Computed values

Compound, System, Method, Remark, d(Co–O) at the transition state for the bond being cleaved [Å], "ν‡ (magnitude of the imaginary frequency, fixed slab) [1/cm]", q_Bader(ads) at the TS [e], ZPVE correction to the forward barrier height [eV]
reaction Co(acac)2* → Co(acac)* + acac* on Si-terminated CoSi2(111) precovered with 8.1 H per nm², "1.49 nm² cell, acac: acetylacetonate", rev-vdW-DF2, the layer has a lower arrangement that the search missed; DFT didn't follow the whole path, 2.31, 116, -2.22, -0.06